First-principles data

r2SCAN gives LiNiBr₄ [I4̄, no. 82] (remark: not the ground state; without LO-TO splitting) an ω_max(Γ) of 303 cm⁻¹.
PET-MAD-S 1.6 (machine-learned potential) predicts that BaMg₄Ge₂Si [P4/mmm, no. 123] (remark: without LO-TO splitting) has an ω_max(Γ) of 302 cm⁻¹.
PBEsol predicts that Ti₂VMoN₄ [P6̄m2, no. 187] (remark: without LO-TO splitting) has an ω_max(Γ) of 636 cm⁻¹.
PET-OMat-S (machine-learned potential) gives CaZnSSe [P4̄m2, no. 115] (remark: without LO-TO splitting) an ω_max(Γ) of 321 cm⁻¹.
MACE-MPA-0 (machine-learned potential) predicts that Nb₈AsP₇ [Cmm2, no. 35] (+0.8% isotropic strain within the (010) plane) (remark: without LO-TO splitting) has an ω_max(Γ) of 280 cm⁻¹.
PBEsol predicts that GeTiO4 [Cc] (-2% biaxial strain in the (100) plane) (remark: without LO-TO splitting) has an ω_max(Γ) of 1004 cm⁻¹.
PBEsol predicts that LiZrIrGe [F4̄3m, no. 216] (remark: without LO-TO splitting) has an ω_max(Γ) of 405 cm⁻¹.
PBEsol gives Ti₂SiC [P4/mmm, no. 123] (-0.5% uniaxial strain parallel to [100]) (remark: without LO-TO splitting) an ω_max(Γ) of 553 cm⁻¹.
HSE12s predicts that SnSiC [P3̄m1, no. 164] (lattice parameters set to GeSiC values) (remark: without LO-TO splitting) has an ω_max(Γ) of 1031 cm⁻¹.
HSE06 gives AlGaTe₃ [Cc, no. 9] (+2% isotropic strain within the (100) plane) (remark: without LO-TO splitting) an ω_max(Γ) of 338 cm⁻¹.
PBEsol gives Sn₃Ge₂C [I4̄m2, no. 119] (-1% uniaxial strain parallel to [001]) (remark: without LO-TO splitting) an ω_max(Γ) of 435 cm⁻¹.
PBEsol predicts that Pd₂PtAl [P4/mmm, no. 123] (remark: without LO-TO splitting) has an ω_max(Γ) of 337 cm⁻¹.